* Ta$_{4}$VMn$_{5}$ [No. 123]: DFT-LDA (remark: doubtful: it includes the strain energy of another functional's geometry) ΔH$_{f}$ -0.23 eV atom⁻¹
* Pd$_{2}$Ni$_{3}$B$_{2}$ [No. 12]: PET-OMat-S (machine-learned potential) ΔH$_{f}$ -0.22 eV atom⁻¹
* HfSeS$_{4}$ [No. 10]: r2SCAN+D3(BJ) ΔH$_{f}$ -0.79 eV atom⁻¹
* Zn$_{4}$InAlO$_{7}$ [No. 194]: GGA-PBEsol ΔH$_{f}$ -1.83 eV atom⁻¹
* Cd$_{2}$HgSSe$_{2}$ [No. 164]: DFT-LDA ΔH$_{f}$ -0.38 eV atom⁻¹
* W$_{2}$ZrS$_{5}$Te [No. 156]: r2SCAN+D3(BJ) ΔH$_{f}$ -0.97 eV atom⁻¹
* La2Sc3Ga2N7 [I4mm]: MS0 (remark: doubtful: it includes the strain energy of another functional's geometry) ΔH$_{f}$ -1.13 eV atom⁻¹
* Al3B5N5As3 [P3m1]: r2SCAN meta-GGA (remark: doubtful) ΔH$_{f}$ -0.39 eV atom⁻¹
* Sr$_{2}$TiBiSe$_{6}$ [No. 148]: OFR2 (remark: doubtful: it includes the strain energy of another functional's geometry) ΔH$_{f}$ -1.17 eV atom⁻¹
* TaMoN$_{2}$ [No. 25], Pmm2 atomic arrangement with 33% mixed pairs: rev-vdW-DF2 (remark: doubtful: it includes the strain energy of another functional's geometry) ΔH$_{f}$ -1.00 eV atom⁻¹
* NbAg$_{2}$ [No. 71]: GGA-PBEsol ΔH$_{f}$ 0.25 eV atom⁻¹
* MnCoGe [No. 194]: DFT-LDA ΔH$_{f}$ -0.20 eV atom⁻¹
* TaAu [No. 123]: SCAN (remark: doubtful: it includes the strain energy of another functional's geometry) ΔH$_{f}$ -0.16 eV atom⁻¹
* ordered Sn$_{0.4}$Ge$_{0.6}$S$_{0.4}$Se$_{0.6}$ [No. 160]: r2SCAN-L (remark: doubtful: it includes the strain energy of another functional's geometry) ΔH$_{f}$ -0.28 eV atom⁻¹
* Cu$_{2}$CoSn [No. 216]: SevenNet-0 (machine-learned potential) ΔH$_{f}$ 0.07 eV atom⁻¹
* Hf$_{4}$ZrVN$_{4}$ [No. 8]: GGA-PBEsol ΔH$_{f}$ -1.48 eV atom⁻¹